First-principles data

Task: estimate the DFT-r2SCAN result for ZnAl₃GeN₅ (space group No. 4).
Answer: magnetic moment 0.00 μB/atom